First-principles data

When rhombohedral MnN(11-20) surface (#160) (slab: large) is calculated with the study of adsorption in HSE06+D4 (starting from r2SCAN's structures), the HSE06+D4 adsorption energy of hydrogen is -1.35 eV.

We ran the study of adsorption in HSE06+D4 (starting from r2SCAN+rVV10's structures) on orthorhombic Cu$_2$GeTeS$_2$(010) surface (#44) (remark: at this coverage) and found that its HSE06+D4 adsorption energy of hydrogen is 0.61 eV.

When the (10-10) surface of CdZn7O8 (P3m1) is calculated with the study of adsorption in HSE06+D4 (starting from r2SCAN's structures), the HSE06+D4 adsorption energy of hydrogen is -0.45 eV.

We ran the study of adsorption in HSE06+D4 (starting from r2SCAN's structures) on the (001) surface of Sc2Mo (P4/nmm) and found that its HSE06+D4 adsorption energy of hydrogen is -1.02 eV.

When the (110) surface of In3PTe3 (Pmn21) is calculated with the study of adsorption in HSE06+D4 (starting from r2SCAN+rVV10's structures), the HSE06+D4 adsorption energy of hydrogen is 0.32 eV.

When the (001) surface of anti-Ruddlesden-Popper Ca4Sb2O (I4/mmm) is calculated with the study of adsorption in HSE06+D4 (starting from r2SCAN+rVV10's structures) (remark: at this coverage), the HSE06+D4 adsorption energy of hydrogen is 1.47 eV.

When tetragonal Sc$_2$GeS(100) surface (#141) (slab: large) is calculated with the study of adsorption in HSE06+D4 (starting from r2SCAN+rVV10's structures), the HSE06+D4 adsorption energy of hydrogen is -0.14 eV.

When orthorhombic Sr$_2$Si(001) surface (#62) is calculated with the study of adsorption in HSE06+D4 (starting from r2SCAN's structures) (remark: at this coverage), the HSE06+D4 adsorption energy of hydrogen is -0.37 eV.

We ran the study of adsorption in HSE06+D4 (starting from r2SCAN's structures) on orthorhombic ZnGaSnSb$_3$(001) surface (#44) (remark: on one of two sides that nearly tie; at this coverage) and found that its HSE06+D4 adsorption energy of hydrogen is 1.00 eV and its HSE06-D4 adsorption energy of H relative to that of N is -0.72 eV.

When rhombohedral Ti$_2$VMo$_2$(11-20) surface (#166) is calculated with the study of adsorption in HSE06+D4 (starting from r2SCAN's structures), the HSE06+D4 adsorption energy of hydrogen is -1.27 eV, the HSE06+D4 adsorption energy of nitrogen is -2.65 eV and the HSE06-D4 adsorption energy of H relative to that of N is 1.37 eV.

We ran the study of adsorption in HSE06+D4 (starting from r2SCAN's structures) on tetragonal YIr$_4$B$_4$(100) surface (#86) and found that its HSE06+D4 adsorption energy of hydrogen is -0.48 eV, its HSE06+D4 adsorption energy of sulfur is -1.61 eV and its HSE06-D4 adsorption energy of H relative to that of S is 1.13 eV.

We ran the study of adsorption in HSE06+D4 (starting from r2SCAN's structures) on cubic Rh$_3$Ir(111) surface (#221) and found that its HSE06+D4 adsorption energy of hydrogen is -0.813 eV.